Simulation summary

When a neutral W-on-Zn antisite in W2Ir3Zn (P4/mmm) (24-atom cell, from the pure elements) is calculated with optPBE-vdW (remark: doubtful: it includes the strain energy of another functional's geometry), the formation energy E_f is 0.97 eV.
When the (100) surface of Ag2CuSnSe4 (I-4) (14.7 Å film) is calculated with GAM, the D(E) averaged from about 0.2 eV below to about 0.2 eV above EF is 0.584 states/eV per atom.
When the (101) surface of Rb2TeBr4I2 (I4/m) (6.4 Å film) is calculated with r2SCAN+rVV10, the VBM depth below vacuum is 6.23 eV.
We ran r²SCAN on chalcopyrite ZnSiSb2 and found that its unit cell dimension a is 6.064 angstrom, its length of lattice vector c is 11.95 angstrom, its crystallographic density Dx is 5.095 g/cc, its average nearest-neighbor distance is 2.605 angstrom and its shortest interatomic distance d_min is 2.597 angstrom.
We ran r²SCAN on HgZnTe2 (Pmn21) and found that its ΔHf is -0.37 eV atom⁻¹.
When P replacing Si in CuSiO3 (No. 51) (25% P) is calculated with PBEsol+SOC (remark: not the ground state), the total spin moment per cell is 2.994 Bohr magnetons, the max. atomic spin moment ms is 0.514 Bohr magnetons and the maximum absolute local orbital moment is 0.064 Bohr magnetons.
When the (110) surface of CaLaInGa (F-43m) (8.0 Å film) is calculated with vdW-DF (remark: doubtful: it includes the strain energy of another functional's geometry), the surface energy σ is 0.73 J/m².
We ran HSE06 on Sb replacing As (8-fold site) in Ni2Pd2TiZrHfAs4 (No. 6) (1 in 16) and found that its calculated highest occupied to lowest unoccupied eigenvalue gap is 0.000 eV.
When a (001) thin film of Cu2Y3Mg4 (about 8 Å thick (on the ordered crystal's own axes), with La for the outermost Y) is calculated with BEEF-vdW, the electron work function is 3.03 eV.
When the (11-20) face of PtRu (No. 166) (4.1 Å film) is calculated with LDA (remark: doubtful: it includes the strain energy of another functional's geometry), the surface energy σ is 2.97 J/m².
We ran PBEsol on Sn4Fe3 (No. 12) and found that its unit cell dimension a is 12.22 angstrom, its cell length b is 4.120 angstrom and its length of lattice vector c is 5.245 angstrom.
We ran r²SCAN on the (010) surface of PbO2 (Pnnm) (12.5 Å film) and found that its VBM depth below vacuum is 7.88 eV.
We ran HSE06+D3(BJ) on a neutral O monovacancy (site 1 of 3) in BaSe2O5 (No. 15) (32-atom cell) and found that its calculated largest gap near EF is 2.591 eV and its calculated highest occupied to lowest unoccupied eigenvalue gap is 2.591 eV.
We ran TASK on HfSr2Te4 (No. 55) and found that its calculated minimum vertical band gap is 1.321 eV.
We ran PBEsol on the neutral C interstitial in Pt3V2 (No. 139) (25-atom cell, Pt-rich) and found that its formation energy E_f is 0.75 eV.
We ran r²SCAN on Sr2Zr3O8 (C2/m) and found that its V/N is 15.4 Å³ per atom.